Simulation summary

PBE predicts that HfCdO3 in C2/m, monoclinic has an atomic volume of 14 Å³/atom.

r2SCAN predicts that NiAl3 in Cmmm (remark: doubtful) has an average band velocity magnitude at EF of 6.628 10⁵ m/s.